First-principles data

According to r2SCAN, Ba3BiSn2O9 (P-3m1) has a shear elastic modulus of 87.0 GPa, a Young's modulus of elasticity of 217 GPa, a Poisson's ratio of 0.25, a density of 7.41 g cm⁻³, a bulk modulus of 143 GPa and an AU of 0.04.
According to r2SCAN, orthorhombic CoPt2 (Pnma, orthorhombic) has a shear elastic modulus of 98.8 GPa, a Young's modulus of elasticity of 261 GPa, a Poisson's ratio of 0.32, a density of 17.7 g cm⁻³, a bulk modulus of 242 GPa and an AU of 0.59.